We ran RPBE-D3//r2SCAN+rVV10 on SiH2(NEt2)2 adsorbed on dried amorphous SiO2, with strained, exposed Si and 1.4 free OH per nm² (coverage 0.69 per nm², reacted: split into SiC4H12N (on O) and C4H10N (on Si), 1 Si-N bond opened) (remark: the same calculation in r2SCAN+rVV10 missed its lab check; one small patch, and a learned potential made the glass; the surface is metastable, as it has a lower form; other products may be lower) and found that its reactive adsorption energy from the gas (negative if exothermic) is -3.46 eV.
When RuO4 adsorbed on Si(100)-(2×1), with one Cl on each dimer atom (coverage 0.85 per nm², reacted: split into Ru (on Si) and 4 × O (on Si), 4 Ru-O bonds opened) is calculated with ωB97M-V//r2SCAN+rVV10 (remark: not checked against measurements; other products may be lower), the reactive adsorption energy from the gas (negative if exothermic) is -10.22 eV.
We ran HSE06-D3//r2SCAN+rVV10 on F2 on the hydroxylated (-111) facet of monoclinic-phase HfO2 bearing both terminal (2.3 nm⁻²) and bridging (2.3 nm⁻²) OH (coverage 0.76 per nm², reacted: split into 2 × F (on Hf), 1 F-F bond opened) (remark: not checked against measurements; other products may be lower) and found that its reactive adsorption energy from the gas (negative if exothermic) is -4.51 eV.
When trisilylamine adsorbed on bare Ge(100), with buckled dimers (p(2×2)) (coverage 0.78 per nm², reacted: split into Si3NH8 (on Ge) and H (on Ge), 1 Si-H bond opened) is calculated with HSE06-D3//r2SCAN+rVV10 (remark: the same calculation in r2SCAN+rVV10 missed its lab check; other products may be lower), the reactive adsorption energy from the gas (negative if exothermic) is -2.25 eV.